First-principles data

With r2SCAN ΔSCF on r2SCAN+rVV10 geometries, we obtain for a surface Hf atom (bonded to 5 O; 1.9 Å below the surface's top heavy atom; one of 3 alike) of clean amorphous HfO2 (remark: its lab check passed, but had no case like this; one small patch, and a learned potential made the glass; less sure for a transition metal in a compound) an EB(Hf 4f7/2) − EB(substrate Hf 4f7/2) of 0.17 eV, an initial-state Hf 4f7/2 chemical shift referenced to the substrate signal of -0.02 eV and a relaxation contribution to the Hf 4f7/2 chemical shift with respect to the substrate peak of 0.19 eV.
Calculations on a Hf atom (in C2H7HfO3Zn; bonded to 3 O, and to 2 O of the surface) of the adsorbed product of the step Hf-O-H* + ZnEt2 → Hf-O-ZnEt* + C2H6 (earlier: HfCl4 binds at O-H and loses Cl as HCl, then H2O replaces the grafted group's Cl with OH, releasing HCl (three times)) on α-cristobalite SiO2(101) with 4.9 single silanols per nm² (coverage 0.61 per nm²) with HSE06 ΔSCF on r2SCAN+rVV10 geometries (remark: not checked against measurements; the product may have lower forms; less sure for a transition metal in a compound) yield a hafnium 4f7/2 core-electron binding energy shift (ΔCEBE) from Hf bonded to 4 Cl in gaseous HfCl4 of -1.65 eV.